Simulation summary

We ran r²SCAN+rVV10 with HSE06 band edges on a substitutional chromium impurity at the germanium site (Cr(Ge)) in cristobalite-like germanium(IV) selenide (I-42d, No. 122) (remark: such peaks were too low in GaN; this method missed its lab check on levels) and found that its emission peak if radiative (hole capture at charge -1) is 0.88 eV.
We ran rev-vdW-DF2 on the elementary step CH3N(C)CH* + * → CH3NC* + CH* on Rh(111) (remark: this method missed its lab check) and found that its activation barrier from the adsorbed reactant is 0.55 eV.
We ran r²SCAN+rVV10 on BCl3 adsorbed on bare α-MoO3(010) (coverage 0.77 per nm², intact) and found that its net Bader charge on the adsorbate is 0.03 e and its vacuum level shift on adsorption is -0.03 eV.
When a C atom (bonded to 3 H and C; one of 5 alike) of gaseous pentaethoxoniobium (Nb(OEt)5) (isolated molecule) is calculated with r²SCAN ΔSCF on r²SCAN+rVV10 geometries (remark: its lab check passed, but lacked some of these elements), the core-level C 1s binding energy (from the vacuum level, calibrated to one measured line) is 290.31 eV, the core-level C 1s binding-energy shift (relative to C bonded to 4 H in gaseous CH4) is -0.53 eV, the initial-state part of the C 1s shift (relative to C bonded to 4 H in gaseous CH4) is 0.25 eV and the final-state (screening) part of the C 1s shift (relative to C bonded to 4 H in gaseous CH4) is -0.78 eV.
When an O atom (neighbours Zn at 1.98 Å (which has 5 O), Ga at 2.01 Å (5 O), In at 2.18 Å (5 O), In at 2.25 Å (5 O); 2.79 Å from the defect) at an O vacancy (charge +2; the missing O was bonded to 3 In; nearest metals In at 2.3 Å, In at 2.5 Å, In at 2.7 Å, Ga at 3.3 Å and Ga at 3.9 Å) in amorphous InGaZnO_x (In/Ga/Zn molar ratio 1/2/1) (1 eV broadening, energy scale calibrated to ZnO's measured peak) is calculated with LAK with a full core hole on r²SCAN geometries (remark: such values missed their lab check; a learned potential made the glass), the peak energy of the O K-edge absorption (5th of 5 peaks) is 542.8 eV.
We ran r²SCAN with HSE06 band edges on S on As's site in zinc-blende AlAs (F-43m) (remark: this method missed its lab check) and found that its highest stable charge is 1 e and its lowest stable charge is 0.00 e.
When the dissociation of adsorbed BO into adsorbed B and adsorbed O on the Si-terminated (111) surface of C54 TiSi2 is calculated with rev-vdW-DF2 (remark: the surface itself rearranges), the B-O distance in the transition state (breaking bond) is 2.06 Å, the magnitude of the transition state's imaginary frequency (rigid slab) is 352 cm-1, the net Bader charge on the adsorbate in the transition state is -2.62 e and the zero-point correction to the forward barrier is -0.03 eV.
We ran transition-state theory on PBEsol with r²SCAN+rVV10's prefactor on a single Mo atom adsorbed on Cu(110) (remark: the same calculation in r2SCAN+rVV10 missed its lab check on barriers; the adatom is metastable, as it's lower once it enters or rearranges the surface; functionals disagree on its spin; the prefactor is assumed, and may be tenfold off) and found that its rate per path of exchange with a surface atom (25 °C) is 2.9e+09 s⁻¹, its rate per path of exchange with a surface atom (100 °C) is 1e+10 s⁻¹ and its rate per path of exchange with a surface atom (250 °C) is 4.3e+10 s⁻¹.
When the gas-phase ion-pair formation e⁻ + MoCp(CO)2(NO) → MoCp(CO)2⁺ + NO⁻ + e⁻ is calculated with PBE0-D3(BJ)//ωB97X-D3(BJ) (remark: not checked against measurements; a ground state's spin is unsure), the thermochemical threshold energy at 0 K is 10.17 eV.
We ran PBE0-D3(BJ)//ωB97X-D3(BJ) on the ionizing collision of an electron with a free FeF molecule yielding Fe + F⁺ + 2e (remark: not checked against measurements; a ground state's spin is unsure) and found that its thermochemical threshold energy at 0 K is 22.19 eV.
We ran r²SCAN+rVV10 on a freestanding ZrO2 membrane with (011) faces and 12 cation layers, derived from the monoclinic P21/c polymorph (bare) (remark: not checked against measurements; the k-mesh can miss a band edge) and found that its electron affinity (from the bulk band edge, mean of both faces) is 2.13 eV.
When an O atom (neighbours Zn at 1.96 Å (which has 4 O), In at 2.08 Å (6 O), In at 2.17 Å (5 O), Zn at 2.31 Å (5 O); 2.68 Å from the defect) at an O vacancy (charge 0; the missing O was bonded to 2 In and 1 Zn; nearest metals In at 1.7 Å, Zn at 1.7 Å, In at 1.8 Å, Zn at 3.4 Å and Zn at 3.5 Å) in non-crystalline In-Zn oxide of metal composition In:Zn = 1:1 (1 eV broadening, energy scale calibrated to ZnO's measured peak) is calculated with r²SCAN with half a core hole (remark: not checked against measurements; a learned potential made the glass), the peak cross-section of the O K-edge absorption (1st of 4 peaks) is 0.93 Mb, the peak cross-section of the O K-edge absorption (2nd of 4 peaks) is 0.81 Mb, the peak cross-section of the O K-edge absorption (3rd of 4 peaks) is 0.90 Mb and the peak cross-section of the O K-edge absorption (4th of 4 peaks) is 0.53 Mb.
When a freestanding HfO2 membrane with (-101) faces and 8 cation layers, derived from the monoclinic P21/c polymorph (with 1 × (3 O replaced by 2 N) on each face per 35 Å² cell) is calculated with r²SCAN+rVV10 (remark: the same calculation in HSE06 missed its lab check; the k-mesh can miss a band edge), the ionisation energy (from the bulk band edge, mean of both faces) is 7.02 eV.
We ran r²SCAN with HSE06 band edges on a substitutional gold impurity at the zinc site (Au(Zn)) in ordered inverse spinel dizinc stannate (P4_122, No. 91) (on the 4c site with 4 O neighbours at a mean 1.99 Å) (remark: a further charge may be stable; this method missed its lab check) and found that its highest stable charge is 2 e and its lowest stable charge is -1 e.
When *PH2 → *PH + *H over Mo(110) is calculated with optB88-vdW//rev-vdW-DF2 (remark: not checked against measurements), the reaction energy (each species adsorbed separately) is -1.04 eV.
We ran HSE06 ΔSCF on r²SCAN+rVV10 geometries on a C atom (bonded to H, N and 2 C; one of 2 alike) of intact adsorbed SiH3(NiPr2) on adsorbate-free Si(100) with buckled Si-Si dimers in a p(2×2) arrangement (coverage 0.85 per nm²) (remark: not checked against measurements; at best metastable, as a reacted form is lower) and found that its core-level C 1s binding-energy shift (relative to C bonded to H, N and 2 C in gaseous SiH3(NiPr2)) is -0.26 eV.
We ran HISS on substitutional tin (Sn_In) with additional hydrogen near the a-HfO2/a-In2O3 heterointerface (0.3 Å into the amorphous In2O3 from interface 1) (remark: one site in one model; its depth differs with its charge; not checked against measurements) and found that its passivation reaction energy (negative if exothermic) exchanging atoms with H2 molecules (Fermi level at mid-gap of amorphous In2O3) is -2.31 eV.
We ran BEEF-vdW on rescaled rev-vdW-DF2 geometries on O absorbed interstitially just under the Si-terminated (112) surface of WSi2 (tetragonal) (the most weakly bound atom of an adsorbed layer of 4.8 O atoms/nm² (4 per cell), with the others left on the surface, most stable site up to 2.15 Å deep) (remark: the same calculation in rev-vdW-DF2 missed its lab check on pure metals) and found that its energy relative to O on the surface is 2.49 eV.
When an In atom (bonded to 5 O; 3.41 Å from the defect) at interstitial H (charge -1; as H on metal; nearest metals Ga at 1.6 Å, In at 2.6 Å, Zn at 2.7 Å, In at 3.4 Å and Ga at 3.6 Å) in amorphous InGaZnO4 of low density (4.75 g/cm³) is calculated with r2SCAN meta-GGA (remark: not checked against measurements; a learned potential made the glass; usually not the lowest form at this charge; without the cell's charged background, about 0.2 eV higher per unit of positive charge; with the core hole its sign may differ), the initial-state In 1s binding-energy shift (relative to its element's mean in the defect-free film) is -0.09 eV and the initial-state In 1s binding-energy shift (relative to the same atom without the defect) is 0.00 eV.
When a nitrogen–silicon divacancy (V(N)–V(Si)) in beta-trisilicon tetranitride (P6_3/m, No. 176) (charge -3, on the N site with 3 Si at 1.73 Å, atom: Si with 3 N at 1.77 to 1.80 Å, 1.5 Å from the defect) is calculated with HSE06 ΔSCF on r²SCAN geometries (remark: such values missed their lab check; the frozen core may make Si's shifts 10 to 20% too large), the core-level Si 2p binding-energy shift (relative to the perfect crystal) is -1.40 eV.
We ran r2SCAN meta-GGA on NbNiAs (Pnma, No. 62) (r2SCAN structure, axes b < a < c) and found that its ballistic conductance per area (across the (001) plane) is 0.160 ×10¹⁵ S/m², its ballistic conductance per area (across the (100) plane) is 0.152 ×10¹⁵ S/m², its ballistic conductance per area (across the (010) plane) is 0.149 ×10¹⁵ S/m², its ballistic conductance per area (across the (110) plane) is 0.152 ×10¹⁵ S/m², its ballistic conductance per area (across the (101) plane) is 0.163 ×10¹⁵ S/m² and its ballistic conductance per area (across the (011) plane) is 0.152 ×10¹⁵ S/m².
We ran r²SCAN+rVV10 on Fe adatom on free-standing 1H-WSe2 monolayer with a WSe_6 vacancy, one W removed with all six nearest Se (remark: not checked against measurements; the empty opening is metastable; the atom falls into the opening, which then holds it; leaving the opening costs more) and found that its barrier to pass through the sheet from where it lands is 0.00 eV.
When an O vacancy with added 2 F near the interface of amorphous SiO2 on amorphous InGaZnO4 (3.3 Å into the amorphous InGaZnO4 from interface 1) is calculated with r2SCAN meta-GGA (remark: one site in one model; includes a wider rearrangement of the stack; a lower structure may be missing; not checked against measurements), the passivation reaction energy (negative if exothermic) exchanging atoms with F2 molecules (Fermi level at mid-gap of amorphous InGaZnO4) is -5.52 eV and the passivation reaction energy (negative if exothermic) from 2 HF, releasing H2 (Fermi level at mid-gap of amorphous InGaZnO4) is 0.11 eV.
We ran PBE0-D3(BJ) on the gas-phase reaction ZnBr → Zn + Br and found that its bond dissociation enthalpy at 298 K is 172.3 kJ/mol and its reaction entropy at 298 K and 1 bar is 80 J/(mol K).
When an O atom (bonded to 1 In and 3 Zn; 3.50 Å from the defect) at an O vacancy holding two H (charge 0; as two H on metals; the missing O was bonded to 1 In, 1 Ga and 2 Zn; nearest metals Zn at 2.0 Å, Zn at 2.0 Å, Ga at 2.5 Å, In at 2.8 Å and Zn at 3.1 Å) in amorphous In-Ga-Zn oxide (In:Ga:Zn = 2:1:2) is calculated with HSE06 on r²SCAN geometries (remark: such values missed their lab check; a learned potential made the glass; includes a lasting rearrangement of the glass), the quadrupole coupling C_Q of ¹⁷O is 1.75 MHz.
We ran ωB97M-V without VV10//ωB97X-D3(BJ) on gaseous BMe2(NHtBu) (name: (tert-butylamino)dimethylborane) and found that its dipole moment is 1.38 D.
When pseudomorphic Nb on Pd(111) is calculated with rev-vdW-DF2 (remark: the same calculation in r2SCAN+rVV10 missed its lab check on wetting), the energy per atom to add monolayer 1 from the unstrained bulk metal (negative if it wets) is 0.18 eV, the energy per atom to add monolayer 2 from the unstrained bulk metal is 0.07 eV, the energy per atom to add monolayer 3 from the unstrained bulk metal is 0.26 eV, the change in surface energy from the first monolayer, against the bulk metal is 0.42 J/m² and the energy per atom to bury the first monolayer under the substrate's top layer is -1.05 eV.
When an oxygen divacancy (V(O)–V(O)) in hafnium zirconate (HfZrO4) (Pc, No. 7) (polar orthorhombic phase, Hf and Zr in alternate (001) planes, charge -2, on the O site with 2 Hf at 2.04 to 2.13 Å and 1 Zr at 2.17 Å and the O site with 2 Hf at 2.13 to 2.25 Å and 2 Zr at 2.13 to 2.26 Å) is calculated with r2SCAN meta-GGA (remark: such values missed their lab check), the initial-state O 1s binding-energy shift from the perfect crystal (one atom 3.3 Å from the defect's centre) is -0.12 eV, the initial-state O 1s binding-energy shift from the perfect crystal (one atom 3.4 Å from the defect's centre) is -0.16 eV, the initial-state O 1s binding-energy shift from the perfect crystal (one atom 3.6 Å from the defect's centre) is -0.19 eV, the initial-state O 1s binding-energy shift from the perfect crystal (one atom 3.7 Å from the defect's centre) is -0.09 eV, the initial-state O 1s binding-energy shift from the perfect crystal (one atom 4.7 Å from the defect's centre) is -0.68 eV and the initial-state O 1s binding-energy shift from the perfect crystal (one atom 5.2 Å from the defect's centre) is -0.62 eV.
We ran HISS + transition-state theory with a kT/h prefactor on a Si dangling bond (backed by two Si and one Ge) near the interface of SiO2 on Si0.75Ge0.25(110) strained to Si (0.8 Å into the Si0.75Ge0.25 from interface 2, total charge 0, reaction: Si• + H2 → Si-H + H) (remark: one path at one site in one model; the released atom ends up bonded, not free; the same calculation in HSE06 missed its lab check) and found that its log10 of the zero-point-corrected forward rate per second (at 125 °C) is -0.6, its log10 of the zero-point-corrected forward rate per second (at 400 °C) is 5.1, its log10 of the zero-point-corrected reverse rate per second (at 125 °C) is 8.9 and its log10 of the zero-point-corrected reverse rate per second (at 400 °C) is 10.8.
We ran DFT-LDA on antipolar orthorhombic (Pbca) HfO2 with Sr on 3.12% of the cation sites and compensating vacancies on 1.56% of the O sites (clamped to the polar phase's (001) plane at +1% biaxial strain, in its own lowest orientation, one quasi-random Hf31SrO63 cell) (remark: not checked against measurements) and found that its shortest edge of the pseudocubic cell is 4.927 Å, its middle edge of the pseudocubic cell is 5.032 Å and its longest edge of the pseudocubic cell is 5.245 Å.
When the previously bare (111) facet of bixbyite-phase In2O3 on which O atoms at an areal density of 1.7 nm⁻² have each been replaced with 2 Br (1.78 nm² cell) is calculated with HSE06//r²SCAN+rVV10, the highest occupied level of the slab's upper half (relative to vacuum) is -8.10 eV and the lowest unoccupied level of the slab's upper half (relative to vacuum) is -5.24 eV.
We ran r²SCAN+rVV10 on a C atom (in C12H33N4Zr; bonded to 3 H and N; one of 4 alike) of reacted Zr(NEtMe)4 (turned into C12H33N4Zr (with H from the slab, on O)) on OH-terminated α-quartz SiO2(0001) with 9.7 OH nm⁻² as geminal silanols (coverage 0.70 per nm²) (remark: other products may be lower) and found that its shortest bond length C-H is 1.09 Å, its longest bond length C-H is 1.10 Å, its bond length C-N is 1.45 Å and its height above the adsorbate-free surface's top heavy atom is 5.3 Å.